DFT results

Calculations on a Zn atom (bonded to 4 O; 3.21 Å from the defect) at an O vacancy holding one H (charge -1; as H on metal; the missing O was bonded to 1 Ga and 2 Zn; nearest metals Zn at 1.4 Å, Ga at 1.6 Å, Zn at 2.3 Å, Zn at 3.2 Å and Zn at 3.3 Å) in amorphous Ga-Zn-O with Ga:Zn = 1:2 with r²SCAN (remark: not checked against measurements; a learned potential made the glass; metals trap two of the electrons, and in HSE06 such forms are almost never as stable as charge +1; without the cell's charged background, about 0.2 eV higher per unit of positive charge; with the core hole its sign may differ) yield a Zn 1s binding energy shift in the initial-state approximation, relative to the Zn mean in the pristine film of -0.20 eV and a defect-induced initial-state shift in the Zn 1s binding energy of the same atom of 0.02 eV. With r²SCAN, we obtain for a Zn atom (bonded to 4 O; 3.23 Å from the defect) at an O vacancy (charge +2; the missing O was bonded to 2 Ga and 1 Zn; nearest metals Ga at 2.0 Å, Ga at 2.1 Å, Zn at 2.1 Å, Ga at 2.2 Å and Ga at 3.2 Å) in amorphous Ga-Zn oxide (Ga:Zn = 1:1) (remark: not checked against measurements; a learned potential made the glass; includes a lasting rearrangement of the glass; without the cell's charged background, about 0.2 eV higher per unit of positive charge; with the core hole its sign may differ) a Zn 1s binding energy shift in the initial-state approximation, relative to the Zn mean in the pristine film of -0.12 eV and a defect-induced initial-state shift in the Zn 1s binding energy of the same atom of -0.15 eV.